DFT results

Crystal; Space group; System; Method; Remark; Result
SnGe2Si3N8; R-3m; P substituting for N (next to 1 Ge and 3 Si), 1 in 16; N12-SX; -; "theoretical widest gap near the Fermi level 1.783 eV; theoretical gap between filled and empty levels 1.783 eV"
cubic Laves phase TiCo2; -; arsenic on the cobalt site (AsCo), 1 of 16 replaced; PBEsol+DMFT; -; "largest lasting moment of a d shell in the paramagnet 0.264 μB; largest instantaneous moment of a d shell 1.637 μB"
Mo3PtSe2S2Te4; Cm; -; WC; doubtful: it includes the strain energy of another functional's geometry; energy of mixing from Mo3PtS4Te4 and Mo3PtSe4Te4 in the R3m structure 4.699 meV/atom
intermetallic RhPdCuAl; F-43m; neutral copper-on-aluminum antisite (CuAl), 32-atom supercell, referenced to the pure elements; N12; -; defect formation energy 2.43 eV
intermetallic MoPd2 (10-11) surface; R-3m; d_slab = 11.9 Å; BLYP; -; work function 4.37 eV
In3Al2P3Sb2; Cm; -; r²SCAN; doubtful; hole mass (harmonic mean over directions) 0.189 m_e
Mg2SeI2; P-3m1; -; rVV10; -; lowest optical phonon at the zone centre (negative if imaginary) 45.03 cm⁻¹
ZnTiF6 (zinc fluorotitanate); R-3; magnesium on the zinc site (MgZn), 1 of 4 replaced; r2SCAN+D3(BJ)-ATM; -; "theoretical widest gap near the Fermi level 4.585 eV; theoretical gap between filled and empty levels 4.585 eV"